Computed values

GGA-PBE predicts that a slab cut parallel to the (101) plane of FeNi (thickness ≈ 8 Å, Mn substituted for the outermost Fe) has a density of states within about 0.2 eV of the Fermi energy of 0.886 states/eV per atom, a spin polarization near the Fermi level of -45.58 % and a largest on-site spin moment of 3.530 Bohr magnetons. r²SCAN predicts that a slab cut parallel to the (001) plane of TiSi2 (titanium disilicide) (thickness ≈ 11 Å, V substituted for the outermost Ti) has a density of states within about 0.2 eV of the Fermi energy of 0.521 states/eV per atom. PW91 gives trigonal PtSeTe(11-20) (P3m1) (thickness t = 7.8 Å) a density of states within about 0.2 eV of the Fermi energy of 0.657 states/eV per atom. r²SCAN+SOC predicts that tetragonal Ta2HfC3(001) (I4/mmm) (thickness t = 20.2 Å) has a density of states within about 0.2 eV of the Fermi energy of 0.312 states/eV per atom. r²SCAN predicts that tetragonal GaRu3(100) (I4/mmm) (thickness t = 5.6 Å) has a density of states within about 0.2 eV of the Fermi energy of 1.458 states/eV per atom. rev-vdW-DF2 gives orthorhombic GaTiSb(100) (Fdd2) (thickness t = 6.7 Å) a density of states within about 0.2 eV of the Fermi energy of 0.891 states/eV per atom. GGA-PBE gives WC-type niobium nitride(11-20) (P-6m2) (thickness t = 5.9 Å) a density of states within about 0.2 eV of the Fermi energy of 0.624 states/eV per atom. GGA-PBE gives R8 Ge (R-3) a density of states within about 0.2 eV of the Fermi energy of 0.131 states/eV per atom. LDA gives the (010) surface of Pd2GeSi (Pmc21) (6.3 Å film) (remark: doubtful) a density of states within about 0.2 eV of the Fermi energy of 0.325 states/eV per atom. GGA-PBE predicts that a (10-10) slab of rhombohedral NiAl (nickel monoaluminide) (R-3m) (thickness t = 6.2 Å) has a density of states within about 0.2 eV of the Fermi energy of 0.623 states/eV per atom. r²SCAN+SOC gives rhombohedral TaScC2(11-20) (R-3m) (thickness t = 4.8 Å) a density of states within about 0.2 eV of the Fermi energy of 0.434 states/eV per atom. optB88-vdW predicts that monoclinic Si2GeC(010) (Cm) (thickness t = 5.2 Å) has a density of states within about 0.2 eV of the Fermi energy of 0.195 states/eV per atom. GGA-PBEsol gives tetragonal Al2GaN2As(100) (I-4m2) (thickness t = 5.1 Å) a density of states within about 0.2 eV of the Fermi energy of 0.146 states/eV per atom. GGA-PBEsol gives monoclinic NbTa2Ge3Si3(001) (C2) (thickness t = 6.7 Å) a density of states within about 0.2 eV of the Fermi energy of 0.770 states/eV per atom. r²SCAN gives a (001) slab of orthorhombic FeSb2 (iron diantimonide) (Pnnm) (thickness t = 4.7 Å) (remark: doubtful) a density of states within about 0.2 eV of the Fermi energy of 1.013 states/eV per atom. GGA-PBE gives the (100) surface of RuNiGe2 (P21) (9.5 Å film) a density of states within about 0.2 eV of the Fermi energy of 0.560 states/eV per atom. GGA-PBE predicts that orthorhombic Ga8ZnPt(010) (C222) (thickness t = 5.8 Å) has a density of states within about 0.2 eV of the Fermi energy of 0.383 states/eV per atom. LDA predicts that orthorhombic SnGaCa2(010) (Amm2) (thickness t = 6.8 Å) has a density of states within about 0.2 eV of the Fermi energy of 0.700 states/eV per atom. vdW-DF-cx predicts that rhombohedral CrAgSeTe(11-20) (R3m) (thickness t = 8.6 Å) has a density of states within about 0.2 eV of the Fermi energy of 0.445 states/eV per atom, a spin polarization near the Fermi level of 99.46 % and a largest on-site spin moment of 3.160 Bohr magnetons. r²SCAN predicts that a (100) slab of tetragonal WGe2 (tungsten digermanide) (I4/mmm) (thickness t = 11.6 Å) has a density of states within about 0.2 eV of the Fermi energy of 0.483 states/eV per atom. GGA-PBEsol gives a slab cut parallel to the (001) plane of Co2Rh (roughly 12 Å in thickness, a {110} face of the cubic parent, outermost cobalt substituted with ruthenium) a density of states within about 0.2 eV of the Fermi energy of 1.463 states/eV per atom, a spin polarization near the Fermi level of -12.77 % and a largest on-site spin moment of 1.705 Bohr magnetons. r²SCAN gives the (010) surface of Ta2WMo2 (Fmmm) (4.6 Å film) a density of states within about 0.2 eV of the Fermi energy of 1.112 states/eV per atom. r²SCAN gives orthorhombic Cs2NF (Imm2) a density of states within about 0.2 eV of the Fermi energy of 1.325 states/eV per atom and a Fermi-surface average of vF of 1.837 10⁵ m/s. GGA-PBE predicts that a (101) film of Hf2Si (about 10 Å thick, with Ga for the outermost Si) has a density of states within about 0.2 eV of the Fermi energy of 0.764 states/eV per atom. WC predicts that the (001) surface of SrPtIn2 (Cmcm) (11.8 Å film) (remark: doubtful) has a density of states within about 0.2 eV of the Fermi energy of 0.520 states/eV per atom. rev-vdW-DF2 gives the (11-20) surface of Li2Mg4CoAu (R-3m) (11.3 Å film) a density of states within about 0.2 eV of the Fermi energy of 0.555 states/eV per atom. GGA-PBEsol gives GeCSi6 (Cm) a density of states within about 0.2 eV of the Fermi energy of 0.064 states/eV per atom. LDA gives a slab cut parallel to the (110) plane of W (tungsten) (thickness ≈ 11 Å, Ti substituted for the outermost W) a density of states within about 0.2 eV of the Fermi energy of 1.359 states/eV per atom and a largest on-site spin moment of 0.001 Bohr magnetons. GGA-PBEsol predicts that L12 Ni3Pt(111) (Pm-3m) (thickness t = 4.2 Å) has a density of states within about 0.2 eV of the Fermi energy of 1.869 states/eV per atom, a spin polarization near the Fermi level of -77.69 % and a largest on-site spin moment of 0.790 Bohr magnetons. r²SCAN+rVV10 gives the (001) surface of Ni2GeSi (P21) (4.6 Å film) a density of states within about 0.2 eV of the Fermi energy of 0.394 states/eV per atom. WC gives hcp aluminum a density of states within about 0.2 eV of the Fermi energy of 0.409 states/eV per atom and a Fermi-surface average of vF of 15.13 10⁵ m/s. LDA predicts that orthorhombic PtZrSi2(100) (Pmn21) (thickness t = 8.1 Å) has a density of states within about 0.2 eV of the Fermi energy of 0.386 states/eV per atom.